Computed values

1. YAu3Al2 (No. 65): DFT-r2SCAN free-carrier plasma frequency 5.59 eV, r.m.s. Fermi speed 8.08 ×10⁵ m/s, product of electrical resistivity ρ and carrier mean free path λ 13.6 ×10⁻¹⁶ Ω m², minimum plasma frequency 5.26 eV, largest principal value of ω_p 5.84 eV, ρ × λ (best axis) 13.1 ×10⁻¹⁶ Ω m²
2. NiRhO2 (No. 166): r2SCAN+U Ni 3d contribution to N(E_F) in states per eV per Ni atom 0.12, Rh 4d contribution to N(E_F) in states per eV per Rh atom 0.90, O 2p contribution to N(E_F) in states per eV per O atom 0.20
3. FeCrIrO6 (No. 163): DFT-HSE06 computed direct gap E_g^dir 0.69 eV
4. CoPt15Zn4 (No. 123): DFT-r2SCAN nearest-neighbour Co–Pt distance 2.73 Å, Pt–Pt nearest-neighbor distance 2.73 Å, nearest-neighbour Pt–Zn distance 2.74 Å
5. Mn2PdS4 (No. 12): DFT-r2SCAN largest spin magnetic moment in an atom-centered sphere 3.60 μ_B
6. HfRuSi (No. 46): DFT-r2SCAN Hf 5d contribution to N(E_F) in states per eV per Hf atom 0.31, Ru 4d contribution to N(E_F) in states per eV per Ru atom 0.45, Si 3p contribution to N(E_F) in states per eV per Si atom 0.12
7. ZnIn2TeSe3 (No. 1): r2SCAN+rVV10 C24 -3.9 GPa, C25 0.4 GPa, C26 3.4 GPa, C34 -3.9 GPa, C35 -4.0 GPa, C36 0.9 GPa
8. Na2Ba6Mn2Ta2O17 (No. 164): r2SCAN + spin-orbit coupling magnetocrystalline anisotropy constant -0.018 MJ/m³, magnetocrystalline anisotropy energy -0.025 meV per magnetic atom, spin magnetisation 0.11 T
9. AgRu(SO4)2 (No. 12): DFT-r2SCAN largest spin magnetic moment in an atom-centered sphere 0.62 μ_B
10. Au2SeBr6 (No. 15): r2SCAN+rVV10 computed direct gap E_g^dir 1.25 eV, computed band-gap energy (incl. SOC) 1.11 eV
11. CrFe2Pt9 (No. 123): DFT-r2SCAN nearest-neighbour Fe–Pt distance 2.72 Å, Pt–Pt nearest-neighbor distance 2.73 Å, nearest-neighbour Cr–Pt distance 2.76 Å
12. CaYAu2 (P4/mmm): DFT-r2SCAN nearest-neighbour Ca–Au distance 3.11 Å, nearest-neighbour Y–Au distance 3.11 Å
13. K2Sr3I8 (C2/m): r2SCAN+rVV10 mean atoms-in-molecules (AIM) basin volume for K 23.3 Å3, mean atoms-in-molecules (AIM) basin volume for Sr 20.4 Å3, mean atoms-in-molecules (AIM) basin volume for I 58.8 Å3
14. Sc12Co6Bi (Im-3): DFT-r2SCAN computed band-gap energy (incl. SOC) 0.00 eV
15. Ca5P8 (No. 12): r2SCAN + spin-orbit coupling SOC-induced valence-band spin splitting 0.00 meV, linear-in-k valence-band spin-splitting parameter 0.00 eV Å, spin-splitting energy ΔE (CB) 0.00 meV, spin-splitting coefficient α_CB 0.00 eV Å
16. KCeTe4 (No. 125): r2SCAN+rVV10 Te–Te nearest-neighbor distance 2.79 Å, nearest-neighbour Ce–Te distance 3.29 Å, nearest-neighbour K–Te distance 3.62 Å